Relaxed structures from a DFT study of interstitial O in Ga3AlP4 (P-43m)

They can include metastable forms and reference structures, such as a clean host or a free molecule. Learned potentials proposed many of the starting structures, and made any amorphous part.

A periodic cell (Al6Ga18OP24, charge -2), relaxed in r2SCAN with forces of up to 0.13 eV/Å left:
49
Lattice="-5.4595 -5.4595 5.4595 -5.4595 5.4595 5.4595 -5.4595 0 -10.9189" pbc="T T T"
P -9.516 -1.401 -6.767
P -6.842 1.365 -6.836
Al -10.901 -0.022 -5.455
Al -5.454 0.014 -5.474
Ga -8.208 2.678 -5.454
Ga -8.015 -2.897 -5.296
P -9.681 -4.057 -4.067
P -6.851 -1.231 -4.068
P -9.583 1.366 -4.083
P -4.093 1.362 -4.085
Ga -10.907 2.792 -2.755
Ga -10.943 -2.656 -2.666
Ga -8.25 0.02 -2.659
Ga -2.764 -0.024 -2.71
Ga -5.465 2.677 -2.71
P -12.291 1.387 -1.52
P -4.157 -1.398 -1.401
P -9.525 4.149 -1.395
P -15.013 -1.345 -1.348
P -6.823 1.365 -1.324
P -6.862 -4.059 -1.241
P -9.667 -1.251 -1.246
Ga -8.249 -2.656 0.032
Al -5.449 -0.018 0.004
Ga -8.171 2.786 -0.014
Al -11.168 0.259 0.255
P -1.391 -1.342 1.339
O -12.232 1.323 1.316
P -12.301 -1.51 1.383
P -6.808 -1.359 1.397
P -9.397 1.388 1.382
P -4.104 1.366 1.378
P -6.808 4.113 1.389
Ga -13.501 0.154 2.575
Ga -11.091 2.559 2.555
Ga -5.462 2.736 2.75
Ga -5.44 -2.704 2.762
Ga -8.137 0.016 2.757
Ga -2.757 -0.023 2.751
P -6.847 -4.088 4.074
P -9.57 -1.347 4.096
P -6.806 1.375 4.14
Ga -8.224 2.761 5.44
Al -5.499 -5.428 5.461
Ga -8.206 -2.734 5.456
Al -10.933 0.027 5.487
P -6.85 -1.365 6.809
P -9.569 1.384 6.82
Ga -8.207 0.011 8.143

A periodic cell (Al6Ga18OP24), relaxed in r2SCAN with forces of up to 0.51 eV/Å left:
49
Lattice="-5.4595 -5.4595 5.4595 -5.4595 5.4595 5.4595 -5.4595 0 -10.9189" pbc="T T T"
P -6.829 -1.355 -9.519
P -6.868 1.345 -6.812
Ga -8.208 -2.757 -5.455
Ga -8.274 2.67 -5.454
Al -5.495 -0.013 -5.445
P -9.591 -4.116 -4.111
P -6.844 -1.376 -4.07
P -9.613 1.329 -4.07
P -4.133 1.357 -4.086
Ga -10.979 -2.782 -2.765
Ga -8.237 -0.015 -2.709
Ga -2.752 0.037 -2.71
Ga -10.953 2.696 -2.694
Ga -5.507 2.71 -2.731
Ga -5.458 -2.597 -2.584
P -12.443 1.33 -1.479
P -6.866 -4.081 -1.383
P -9.61 -1.442 -1.414
P -4.091 -1.259 -1.26
P -6.871 1.371 -1.334
P -9.578 4.077 -1.331
Al -11.212 -0.212 -0.23
Ga -8.239 -2.742 0.004
Al -0.039 -0.002 0
Ga -8.095 2.849 0.049
Al -5.506 0.052 0.065
O -10.398 1.026 0.609
P -12.39 -1.45 1.369
P -6.875 -1.356 1.375
P -4.131 1.388 1.408
P -6.773 4.193 1.407
P -9.355 1.651 1.621
Ga -5.499 -2.714 2.74
Ga -13.697 -0.015 2.719
Ga -2.768 -0.01 2.746
Ga -8.176 0.002 2.8
Ga -5.487 2.747 2.76
P -6.854 -4.074 4.11
P -9.607 -1.361 4.088
P -4.129 -1.367 4.116
P -6.833 1.387 4.145
P -4.136 4.092 4.108
Al -10.94 0.053 5.429
Ga -8.247 -2.731 5.458
Al -5.503 -0.018 5.485
Ga -8.194 2.765 5.498
P -6.89 -1.381 6.818
P -9.616 1.41 6.784
Ga -8.319 -0.013 8.108

A periodic cell (Al6Ga18OP24, charge +2), relaxed in r2SCAN with forces of up to 0.65 eV/Å left:
49
Lattice="-5.4595 -5.4595 5.4595 -5.4595 5.4595 5.4595 -5.4595 0 -10.9189" pbc="T T T"
P -6.899 1.328 -6.787
Ga -7.996 -2.525 -5.605
Al -5.381 0.055 -5.49
Ga -8.224 2.756 -5.425
O -10.516 -4.154 -4.13
P -8.899 -4.077 -4.09
P -6.702 -1.302 -4.104
P -9.549 1.347 -4.089
Ga -8.148 -0.002 -2.763
Ga -10.883 2.747 -2.758
Ga -11.205 -2.654 -2.674
Ga -2.726 -0.025 -2.746
Ga -5.393 2.673 -2.723
P -9.509 -1.466 -1.477
P -4.08 -1.364 -1.365
P -12.215 1.342 -1.388
P -6.803 1.349 -1.378
P -9.52 4.09 -1.378
P -15.05 -1.258 -1.235
Ga -8.142 -2.755 -0.019
Al -10.842 -0.047 -0.043
Al -5.45 0.003 0.01
Ga -8.145 2.712 -0.002
Al -0.233 0.045 0.069
P -9.492 -4.097 1.343
P -12.169 -1.444 1.324
P -9.505 1.334 1.328
P -6.82 -1.367 1.35
P -1.437 -1.408 1.415
P -4.115 1.396 1.396
P -6.808 4.092 1.372
Ga -5.495 -2.744 2.723
Ga -8.171 -0.015 2.727
Ga -2.804 -0.01 2.736
Ga -10.84 2.716 2.692
Ga -13.414 -0.185 2.844
Ga -5.467 2.77 2.79
P -6.89 -4.068 4.078
P -9.556 -1.361 4.082
P -4.155 -1.373 4.113
P -12.185 1.38 4.102
P -6.833 1.369 4.103
Ga -8.244 -2.72 5.455
Al -10.882 -0.027 5.486
Al -5.485 0.023 5.479
Ga -8.215 2.706 5.454
P -6.918 -1.305 6.81
P -9.571 1.379 6.847
Ga -8.249 0.046 8.239

A periodic cell (Al6Ga18OP24, charge +2, atomic moments summing to 1.1 μB), relaxed in r2SCAN with forces of up to 0.72 eV/Å left:
49
Lattice="-5.4595 -5.4595 5.4595 -5.4595 5.4595 5.4595 -5.4595 0 -10.9189" pbc="T T T"
P -6.899 1.33 -6.787
Ga -7.956 -2.564 -5.654
Al -5.4 0.048 -5.489
Ga -8.225 2.76 -5.434
O -10.53 -4.137 -4.14
P -6.727 -1.328 -4.099
P -9.548 1.346 -4.104
P -8.895 -3.99 -3.98
Ga -8.175 -0.019 -2.764
Ga -10.88 2.745 -2.785
Ga -11.189 -2.686 -2.697
Ga -2.728 -0.022 -2.739
Ga -5.403 2.672 -2.727
P -9.542 -1.463 -1.462
P -4.082 -1.36 -1.36
P -12.198 1.343 -1.412
P -6.822 1.344 -1.389
P -9.53 4.088 -1.379
P -15.059 -1.253 -1.24
Ga -8.16 -2.752 -0.024
Al -10.853 -0.041 -0.039
Al -5.453 0.007 0.011
Ga -8.146 2.699 0.005
Al -0.205 0.083 0.071
P -9.507 -4.102 1.348
P -12.193 -1.432 1.335
P -6.827 -1.368 1.349
P -9.52 1.337 1.339
P -1.427 -1.394 1.401
P -4.119 1.403 1.39
P -6.818 4.091 1.368
Ga -5.482 -2.746 2.72
Ga -8.17 -0.013 2.724
Ga -2.794 0 2.724
Ga -10.846 2.717 2.713
Ga -5.46 2.778 2.792
Ga -13.385 -0.192 2.894
P -6.889 -4.062 4.065
P -9.562 -1.361 4.077
P -4.13 -1.381 4.106
P -12.186 1.37 4.131
P -6.825 1.361 4.099
Ga -8.242 -2.721 5.442
Ga -8.202 2.709 5.45
Al -10.866 -0.033 5.505
Al -5.476 0.007 5.472
P -6.911 -1.321 6.799
P -9.559 1.378 6.845
Ga -8.23 0.029 8.228

A periodic cell (Al6Ga18OP24, charge -1, atomic moments summing to 0.6 μB), relaxed in r2SCAN with forces of up to 0.31 eV/Å left:
49
Lattice="-5.4595 -5.4595 5.4595 -5.4595 5.4595 5.4595 -5.4595 0 -10.9189" pbc="T T T"
P -9.519 -1.396 -6.778
P -6.837 1.37 -6.836
Al -5.455 0.025 -5.472
Ga -8.209 2.684 -5.456
Al -10.902 -0.023 -5.447
Ga -8.017 -2.86 -5.315
P -9.648 -4.066 -4.072
P -6.861 -1.209 -4.063
P -9.587 1.372 -4.084
P -4.103 1.368 -4.077
Ga -10.914 2.788 -2.754
Ga -10.924 -2.666 -2.673
Ga -8.266 0.033 -2.656
Ga -2.753 -0.015 -2.728
Ga -5.478 2.69 -2.708
P -12.295 1.378 -1.513
P -15.015 -1.355 -1.356
P -4.138 -1.391 -1.395
P -9.538 4.15 -1.393
P -6.841 1.37 -1.325
P -6.868 -4.06 -1.243
P -9.662 -1.257 -1.247
Ga -8.254 -2.662 0.039
Al -5.479 -0.017 0.002
Ga -8.179 2.796 -0.014
Al -11.145 0.241 0.234
P -1.394 -1.338 1.333
O -12.185 1.369 1.309
P -12.306 -1.489 1.378
P -6.819 -1.36 1.402
P -9.4 1.374 1.379
P -4.104 1.352 1.366
P -6.81 4.108 1.386
Ga -13.512 0.133 2.602
Ga -11.089 2.596 2.577
Ga -2.744 -0.015 2.744
Ga -5.458 2.725 2.742
Ga -5.44 -2.716 2.766
Ga -8.151 -0.004 2.782
P -6.848 -4.092 4.087
P -9.58 -1.356 4.106
P -6.803 1.364 4.127
Ga -8.217 2.734 5.439
Al -5.485 -5.439 5.452
Ga -8.206 -2.737 5.459
Al -10.933 0.024 5.488
P -6.839 -1.372 6.814
P -9.568 1.379 6.823
Ga -8.21 -0.004 8.146

A periodic cell (Al6Ga18OP24, charge +1, atomic moments summing to 0.6 μB), relaxed in r2SCAN with forces of up to 0.72 eV/Å left:
49
Lattice="-5.4595 -5.4595 5.4595 -5.4595 5.4595 5.4595 -5.4595 0 -10.9189" pbc="T T T"
P -6.836 -1.345 -9.519
P -6.874 1.342 -6.815
Ga -8.286 2.664 -5.464
Ga -8.226 -2.743 -5.448
Al -5.501 -0.008 -5.446
P -9.6 -4.115 -4.118
P -6.85 -1.374 -4.072
P -9.623 1.335 -4.071
P -4.143 1.36 -4.088
Ga -10.994 -2.79 -2.779
Ga -5.516 2.72 -2.752
Ga -8.249 -0.008 -2.713
Ga -2.761 0.043 -2.718
Ga -10.951 2.718 -2.706
Ga -5.508 -2.597 -2.561
P -6.878 -4.084 -1.369
P -9.62 -1.449 -1.44
P -12.41 1.363 -1.444
P -4.092 -1.268 -1.275
P -6.866 1.37 -1.349
P -9.582 4.087 -1.338
Al -11.216 -0.243 -0.233
Ga -8.27 -2.736 -0.002
Al -0.046 -0.001 -0.008
Al -5.506 0.052 0.05
Ga -8.073 2.861 0
O -10.269 0.82 0.724
P -12.415 -1.454 1.365
P -6.884 -1.353 1.356
P -4.136 1.391 1.392
P -6.785 4.191 1.402
P -9.336 1.683 1.635
Ga -5.5 -2.716 2.743
Ga -13.701 0 2.71
Ga -2.773 0.001 2.738
Ga -5.47 2.764 2.74
Ga -8.105 -0.051 2.867
P -6.866 -4.069 4.102
P -4.134 -1.361 4.105
P -9.625 -1.349 4.082
P -6.823 1.42 4.141
P -4.133 4.1 4.106
Al -10.936 0.064 5.444
Ga -8.247 -2.727 5.453
Al -5.499 -0.029 5.489
Ga -8.2 2.777 5.506
P -6.898 -1.375 6.814
P -9.604 1.418 6.799
Ga -8.292 -0.003 8.137

A periodic cell (Al6Ga18OP24), relaxed in r2SCAN with forces of up to 0.58 eV/Å left:
49
Lattice="-5.4595 -5.4595 5.4595 -5.4595 5.4595 5.4595 -5.4595 0 -10.9189" pbc="T T T"
P -6.915 1.32 -6.919
P -9.543 -1.383 -6.821
P -9.543 4.069 -6.811
Al -5.704 -0.268 -5.693
Ga -8.231 -2.807 -5.46
Ga -8.169 2.687 -5.457
Al -10.899 5.418 -5.427
O -4.734 0.865 -4.872
P -9.559 -4.146 -4.065
P -6.891 -1.474 -4.088
P -12.245 -1.371 -4.055
P -9.547 1.315 -4.123
Ga -10.935 2.642 -2.784
Ga -10.9 -2.776 -2.695
Ga -13.646 -0.025 -2.716
Ga -8.188 -0.023 -2.741
Ga -2.642 0.011 -2.645
P -4.088 -1.368 -1.377
P -12.282 1.324 -1.356
P -6.813 1.362 -1.381
P -9.57 3.978 -1.44
P -6.823 -4.102 -1.333
P -9.524 -1.391 -1.336
Ga -8.042 -2.61 0.046
Al -10.905 -0.028 0.012
Al -5.419 0.038 -0.029
Ga -8.197 2.707 -0.002
P -4.092 1.393 1.327
P -12.262 -1.39 1.382
P -6.714 -1.278 1.407
P -9.545 1.343 1.372
P -6.831 4.092 1.371
P -9.286 -3.821 1.615
Ga -8.164 0.019 2.746
Ga -2.79 -0.023 2.658
Ga -10.915 2.7 2.73
Ga -5.454 2.722 2.728
Ga -5.43 -2.734 2.754
Ga -10.879 -2.629 2.849
Ga -13.649 -0.031 2.755
P -6.804 1.364 4.106
P -6.758 -4.086 4.162
P -9.505 -1.291 4.183
Ga -8.139 -2.71 5.493
Al -10.916 0.026 5.513
Al -5.453 -0.032 5.452
Ga -8.195 2.712 5.451
P -6.838 4.06 6.814
P -9.542 1.368 6.854

A periodic cell (Al6Ga18OP24), relaxed in r2SCAN with forces of up to 0.55 eV/Å left:
49
Lattice="-5.4595 -5.4595 5.4595 -5.4595 5.4595 5.4595 -5.4595 0 -10.9189" pbc="T T T"
P -6.849 1.385 -6.828
Ga -8.186 -2.732 -5.464
Ga -8.279 2.66 -5.454
Al -5.531 0.033 -5.414
P -9.557 -4.097 -4.088
P -6.864 -1.349 -4.08
P -9.628 1.335 -4.083
Ga -5.477 -2.727 -2.759
Ga -10.95 2.826 -2.811
Ga -10.936 -2.717 -2.747
Ga -8.213 0.005 -2.729
Ga -2.744 0.019 -2.736
Ga -5.469 2.693 -2.682
P -12.291 1.487 -1.492
P -6.845 -4.093 -1.382
P -9.552 -1.367 -1.384
P -15.005 -1.339 -1.364
P -4.121 -1.349 -1.381
P -6.854 1.357 -1.336
P -9.671 4.09 -1.269
Al -10.737 0.284 -0.225
Ga -8.194 -2.721 -0.002
Al -5.475 0.004 0.008
Ga -8.142 2.811 0.01
O -11.931 -0.349 0.812
P -1.383 -1.29 1.302
P -9.573 -4.076 1.365
P -6.832 -1.361 1.358
P -4.112 1.384 1.355
P -9.47 1.458 1.352
P -6.795 4.161 1.361
P -12.574 -1.557 1.619
Ga -5.459 -2.713 2.713
Ga -8.188 0.017 2.709
Ga -2.747 0.018 2.722
Ga -5.457 2.764 2.72
Ga -13.807 -0.015 2.878
P -6.834 -4.062 4.069
P -4.104 -1.355 4.094
P -9.569 -1.338 4.076
P -6.827 1.389 4.077
Al -5.461 -5.41 5.425
Ga -8.212 -2.718 5.438
Al -10.909 0.046 5.443
Al -5.499 -0.007 5.443
Ga -8.194 2.758 5.434
P -6.848 -1.368 6.804
P -9.544 1.393 6.808
Ga -8.179 0.017 8.171

A periodic cell (Al6Ga18OP24, charge -2), relaxed in r2SCAN with forces of up to 0.17 eV/Å left:
49
Lattice="-5.4595 -5.4595 5.4595 -5.4595 5.4595 5.4595 -5.4595 0 -10.9189" pbc="T T T"
P -6.849 1.366 -6.858
Ga -8.217 -2.722 -5.476
Al -10.919 -0.027 -5.455
Al -5.508 0.021 -5.47
Ga -8.211 2.717 -5.476
P -9.583 -4.09 -4.112
P -12.279 -1.369 -4.07
P -6.85 -1.357 -4.13
P -9.563 1.351 -4.093
P -4.249 1.393 -4.074
P -12.271 4.093 -4.085
Ga -2.576 0.149 -2.921
Ga -5.439 -2.68 -2.769
Ga -10.9 -2.709 -2.707
Ga -13.617 0.007 -2.716
Ga -8.222 -0.043 -2.716
Ga -10.917 2.724 -2.72
P -4.058 -1.314 -1.416
P -6.849 1.343 -1.385
P -9.557 4.103 -1.353
P -9.517 -1.417 -1.31
P -12.273 1.363 -1.338
Al -10.912 -0.038 -0.009
Al -5.46 -0.01 -0.026
Al -0.027 0.014 0.008
Ga -8.211 2.655 -0.004
Ga -8.014 -2.935 0.165
O -6.843 -4.199 1.277
P -12.32 -1.375 1.341
P -6.849 -1.261 1.386
P -9.587 1.343 1.361
P -4.091 1.34 1.356
P -6.836 3.913 1.372
Ga -5.565 -2.826 2.626
Ga -13.675 0.002 2.673
Ga -2.751 -0.027 2.727
Ga -5.464 2.648 2.737
Ga -10.959 -2.671 2.785
Ga -8.252 -0.001 2.79
P -12.289 1.378 3.916
P -4.132 -1.391 4.068
P -6.83 1.347 4.132
P -4.12 4.095 4.082
P -6.857 -4.063 4.19
P -9.676 -1.269 4.2
Ga -8.187 2.771 5.434
Ga -8.25 -2.672 5.472
Al -11.196 0.243 5.707
P -9.438 1.395 6.846

A periodic cell (Al6Ga18OP24, charge +1, atomic moments summing to 0.6 μB), relaxed in r2SCAN with forces of up to 0.70 eV/Å left:
49
Lattice="-5.4595 -5.4595 5.4595 -5.4595 5.4595 5.4595 -5.4595 0 -10.9189" pbc="T T T"
Ga -8.128 0.016 -8.191
P -6.777 1.474 -6.92
P -9.51 -1.332 -6.816
Al -5.223 0.256 -5.673
Ga -8.316 -2.843 -5.489
Al -10.889 0.04 -5.478
Ga -8.133 2.739 -5.462
O -6.456 -0.515 -4.746
P -9.586 -4.148 -4.06
P -9.516 1.376 -4.097
P -12.263 4.087 -4.094
P -7.063 -1.629 -3.811
Ga -10.915 -2.65 -2.801
Ga -13.623 0.015 -2.722
Ga -2.674 0.003 -2.728
Ga -10.889 2.754 -2.734
Ga -8.321 0.056 -2.578
P -14.971 -1.354 -1.353
P -4.047 -1.346 -1.353
P -6.779 1.359 -1.368
P -9.476 4.084 -1.39
P -9.588 -1.395 -1.29
P -12.248 1.392 -1.343
Ga -8.102 -2.69 0.036
Al -10.912 0.036 0.048
Al -5.404 0.022 0.009
Ga -8.138 2.743 0.019
P -9.447 -4.033 1.388
P -12.245 -1.365 1.376
P -6.759 -1.32 1.381
P -9.508 1.375 1.379
P -4.04 1.381 1.37
P -6.775 4.09 1.381
Ga -10.873 -2.716 2.731
Ga -5.417 -2.714 2.733
Ga -13.587 0.006 2.733
Ga -8.142 0.009 2.749
Ga -5.407 2.736 2.732
Ga -10.839 2.663 2.831
P -6.78 -4.077 4.096
P -9.516 -1.355 4.102
P -12.252 1.339 4.149
P -6.785 1.396 4.089
Al -5.462 5.433 5.448
Ga -8.148 -2.717 5.456
Al -10.872 -0.014 5.492
Ga -8.159 2.726 5.464
P -6.798 -1.297 6.784
P -9.522 1.377 6.836

A periodic cell (Al6Ga18OP24), relaxed in r2SCAN with forces of up to 0.53 eV/Å left:
49
Lattice="-5.4595 -5.4595 5.4595 -5.4595 5.4595 5.4595 -5.4595 0 -10.9189" pbc="T T T"
Ga -8.145 -0.034 -8.172
P -9.509 -1.423 -6.826
P -6.81 1.358 -6.827
Ga -8.142 -2.766 -5.458
Al -5.467 0.007 -5.457
Ga -8.204 2.721 -5.513
Al -10.898 5.408 -5.453
P -9.643 1.373 -4.22
P -9.542 -4.113 -4.114
P -6.807 -1.371 -4.09
P -4.081 1.344 -4.097
P -12.271 4.056 -4.104
Ga -8.315 0.016 -2.891
Ga -10.921 2.713 -2.754
Ga -10.896 -2.75 -2.739
Ga -2.711 -0.04 -2.73
P -7.08 1.566 -1.651
P -3.976 -1.498 -1.367
P -9.518 -1.374 -1.387
P -12.267 1.343 -1.403
P -9.597 4.133 -1.403
O -6.325 0.416 -0.87
Al -10.9 -0.002 -0.055
Ga -8.147 -2.762 -0.011
Ga -8.26 2.791 -0.033
Al -5.223 -0.298 0.206
P -12.299 -1.338 1.282
P -9.537 1.336 1.328
P -6.818 4.065 1.333
P -4.035 1.331 1.397
P -6.783 -1.509 1.455
Ga -10.921 -2.672 2.631
Ga -13.639 -0.005 2.703
Ga -8.171 -0.05 2.688
Ga -10.894 2.701 2.732
Ga -5.459 2.688 2.7
Ga -5.415 -2.842 2.785
P -6.796 1.288 4.042
P -6.805 -4.17 4.118
P -9.545 -1.401 4.066
P -12.262 1.327 4.077
P -4.1 4.075 4.051
Ga -8.175 -2.779 5.434
Al -5.471 -0.072 5.391
Al -10.9 -0.039 5.438
Ga -8.104 2.623 5.449
P -6.81 -1.409 6.799
P -9.525 1.31 6.807
Ga -8.167 -0.042 8.162

A periodic cell (Al6Ga18OP24), relaxed in r2SCAN with forces of up to 0.57 eV/Å left:
49
Lattice="-5.4595 -5.4595 5.4595 -5.4595 5.4595 5.4595 -5.4595 0 -10.9189" pbc="T T T"
P -9.525 -1.365 -6.81
P -6.799 1.388 -6.845
Al -10.895 -0.002 -5.451
Al -5.432 0.043 -5.485
Ga -8.183 2.723 -5.457
Ga -8.091 -2.639 -5.437
O -10.439 -4.618 -4.57
P -12.24 -1.369 -4.076
P -6.753 -1.291 -4.07
P -9.536 1.365 -4.088
P -9.311 -3.814 -3.809
Ga -2.773 -0.005 -2.798
Ga -5.434 -2.697 -2.706
Ga -13.63 -0.007 -2.72
Ga -8.155 0.043 -2.714
Ga -10.915 2.726 -2.743
Ga -10.857 -2.568 -2.571
P -4.08 -1.355 -1.358
P -6.792 1.395 -1.36
P -9.546 4.11 -1.378
P -6.752 -4.061 -1.298
P -12.271 1.375 -1.346
P -9.489 -1.24 -1.248
Ga -8.142 -2.697 0.037
Al -5.443 0.006 -0.006
Ga -8.192 2.729 -0.009
Al -10.913 0.065 0.069
P -9.553 -4.061 1.331
P -4.074 1.35 1.347
P -12.28 -1.346 1.376
P -6.778 -1.348 1.389
P -9.536 1.399 1.408
P -6.83 4.079 1.354
Ga -10.895 -2.707 2.729
Ga -5.434 -2.744 2.745
Ga -8.17 -0.003 2.739
Ga -2.707 -0.007 2.706
Ga -5.455 2.689 2.694
Ga -13.551 0.026 2.821
P -6.892 -4.109 3.995
P -4.085 4.038 4.046
P -9.523 -1.365 4.11
P -6.81 1.35 4.098
Al -5.699 5.233 5.241
Ga -8.24 2.657 5.45
Ga -8.149 -2.752 5.465
Al -10.897 -0.025 5.488
P -9.561 1.326 6.848
P -6.907 3.983 6.81

A periodic cell (Al12Ga36OP48, charge -2), relaxed in r2SCAN:
97
Lattice="5.4595 10.9189 5.4595 5.4595 5.4595 -10.9189 -5.4595 10.9189 -5.4595" pbc="T T T"
P 1.257 17.757 -15.009
Ga 0.033 13.688 -13.626
P 4.101 12.272 -12.261
P 1.415 15.082 -12.338
P 4.106 23.223 -12.268
P 4.094 17.754 -12.178
Ga 2.721 13.684 -10.962
Al 0.016 16.377 -10.958
Ga 2.743 8.206 -10.914
Al 0.011 10.934 -10.921
Ga -2.721 13.662 -10.917
Ga 2.72 19.122 -10.888
P 1.394 12.299 -9.585
P 4.1 15.016 -9.559
P -1.36 15.051 -9.578
P 1.356 17.741 -9.553
P 6.794 23.19 -9.555
P 4.073 9.586 -9.535
P 4.091 20.49 -9.544
Ga 0.021 13.673 -8.259
Ga 2.739 5.488 -8.188
Ga 5.423 8.211 -8.179
Ga 8.189 10.967 -8.182
Ga 5.46 13.656 -8.198
Ga 2.734 16.378 -8.195
Ga 5.468 19.116 -8.194
Ga 2.739 21.86 -8.18
Ga 0.029 8.247 -8.139
Ga 2.679 10.914 -8.147
P -1.353 12.299 -6.998
P 4.078 6.855 -6.805
P 6.83 9.57 -6.827
P 4.118 12.285 -6.841
P 1.371 15.019 -6.831
P 6.829 15.03 -6.827
P 4.104 17.748 -6.834
P 1.368 20.482 -6.831
P 6.831 20.485 -6.83
P 4.107 23.223 -6.825
P 1.267 9.669 -6.722
Al 0.002 5.469 -5.457
Ga 2.678 8.241 -5.48
Al 5.465 10.923 -5.461
Ga 2.795 13.675 -5.478
Ga 8.195 13.663 -5.451
Al 0.018 16.417 -5.471
Al 5.483 16.41 -5.453
Al 10.903 16.38 -5.469
Ga 2.745 19.113 -5.467
Ga -2.54 13.473 -5.314
Al -0.242 11.176 -5.218
O -1.299 12.237 -4.159
P 1.387 6.814 -4.097
P -1.368 9.401 -4.094
P 4.11 9.55 -4.104
P 1.539 12.299 -4.106
P 6.825 12.294 -4.096
P 4.125 15.047 -4.101
P 9.551 15.023 -4.089
P -1.36 15.141 -4.098
P 1.387 17.759 -4.096
P 6.828 17.783 -4.083
P 4.109 20.47 -4.115
Ga -2.567 11.056 -2.894
Ga -0.149 13.469 -2.924
Ga 2.726 21.841 -2.786
Ga 0.031 2.78 -2.701
Ga 2.712 5.432 -2.707
Ga -2.72 5.473 -2.737
Ga 0.013 8.136 -2.722
Ga 5.46 8.189 -2.74
Ga 2.787 10.923 -2.72
Ga 5.466 13.663 -2.729
Ga 2.714 16.351 -2.711
Ga 0.011 19.12 -2.729
P 4.097 6.836 -1.38
P 1.372 9.561 -1.378
P 1.307 14.976 -1.424
P 6.834 15.031 -1.368
P 4.103 17.73 -1.389
P 1.381 20.482 -1.368
P 1.417 4.061 -1.301
P 4.114 12.304 -1.348
Al 0.016 5.434 -0.004
Ga 2.738 8.198 -0.006
Al 0.016 10.921 0.017
Al 5.468 10.936 -0.001
Ga 2.708 13.697 -0.033
Al 0.018 16.35 -0.021
Ga 2.722 19.051 -0.01
P 1.359 6.845 1.353
P 4.1 9.572 1.363
P 1.381 12.301 1.358
P 6.809 12.308 1.352
P 4.098 15.02 1.36
Ga 2.737 10.944 2.729
P 4.101 12.302 4.087

A periodic cell (Al12Ga36OP48), relaxed in r2SCAN with forces of up to 0.27 eV/Å left:
97
Lattice="5.4595 10.9189 5.4595 5.4595 5.4595 -10.9189 -5.4595 10.9189 -5.4595" pbc="T T T"
Ga 2.728 10.926 -13.641
Ga -0.002 13.673 -13.628
P 4.099 12.287 -12.277
P 1.374 15.035 -12.275
P 4.082 23.194 -12.291
Ga 2.751 8.211 -10.923
Ga 2.728 13.649 -10.918
Ga -2.722 13.65 -10.913
Al -0.002 16.377 -10.91
Ga 2.729 19.096 -10.922
Al 5.431 21.878 -10.868
P 1.358 12.277 -9.565
P 4.098 15.011 -9.559
P 1.361 17.739 -9.553
P 4.081 20.47 -9.551
P 4.103 9.575 -9.549
P -1.354 15.008 -9.544
P 6.793 23.209 -9.519
Ga 2.739 5.468 -8.192
Ga 5.459 8.19 -8.192
Ga 2.716 10.927 -8.184
Ga -0.009 13.608 -8.177
Ga 5.458 13.637 -8.193
Ga 2.718 16.357 -8.191
Ga 5.457 19.105 -8.196
Ga 2.722 21.841 -8.188
P -1.498 12.234 -6.961
P 1.354 9.492 -6.89
P 4.103 6.827 -6.821
P 6.824 9.549 -6.825
P 4.088 12.291 -6.806
P 1.371 14.981 -6.807
P 6.827 15.012 -6.84
P 4.09 17.735 -6.84
P 1.35 20.475 -6.835
P 6.822 20.473 -6.83
P 4.095 23.206 -6.824
Al -0.248 10.714 -5.707
Al 0.005 5.463 -5.456
Ga 2.718 8.184 -5.467
Al 5.458 10.916 -5.46
Ga -2.714 13.608 -5.472
Ga 8.184 13.646 -5.465
Al 0.001 16.353 -5.458
Al 5.509 16.418 -5.487
Ga 2.718 19.094 -5.482
Al 5.452 21.828 -5.465
Ga 2.871 13.773 -5.414
O 0.563 11.948 -4.868
P 1.371 6.821 -4.094
P -1.431 9.488 -4.108
P 4.082 9.558 -4.101
P -4.102 12.28 -4.101
P 6.816 12.288 -4.098
P -1.346 14.979 -4.088
P 9.549 15.013 -4.098
P 4.193 15.119 -4.058
P 1.354 17.737 -4.107
P 6.859 17.751 -4.126
P 4.074 20.456 -4.124
P 1.598 12.574 -3.862
Ga 5.454 19.069 -2.784
Ga 2.631 21.808 -2.829
Ga 0.007 2.731 -2.723
Ga 2.736 5.452 -2.726
Ga -0.006 8.181 -2.745
Ga 5.45 8.184 -2.739
Ga -2.722 10.926 -2.746
Ga 2.779 10.927 -2.683
Ga 5.489 13.668 -2.718
Ga -2.73 16.359 -2.744
Ga 2.741 16.417 -2.719
Ga -0.021 19.095 -2.743
Ga 0.051 13.777 -2.587
P 1.378 4.089 -1.356
P 4.101 6.816 -1.361
P 1.358 9.559 -1.382
P -1.343 12.293 -1.376
P 6.843 15.03 -1.355
P 4.103 17.757 -1.358
P 1.336 20.456 -1.386
P 4.115 12.32 -1.348
P 1.403 15.124 -1.264
Al 0.009 5.457 -0.004
Ga 2.721 8.184 -0.013
Al 0.002 10.919 -0.005
Al 5.442 10.92 -0.018
Ga 2.743 13.668 0.027
Ga 2.673 19.067 -0.006
Al -0.002 21.828 -0.005
P 4.084 9.555 1.347
P 6.775 12.296 1.314
P 1.367 6.821 1.357
P 1.366 12.286 1.356
P 4.106 15.029 1.381
Ga 2.735 10.922 2.724
P 4.101 12.286 4.096
